First-principles data

According to GGA-PBEsol, monoclinic ordered GeS₀.₅Te₀.₅ (space group Cm) has a distance from germanium to the closest atom in its first coordination shell of 2.498 Å and a d_max from Ge to its first coordination shell of 3.116 Å. At the PET-MAD-S 1.6 (machine-learned potential) level, a sheet of CdSb2SnS6 shows a formation energy of -0.21 eV per atom.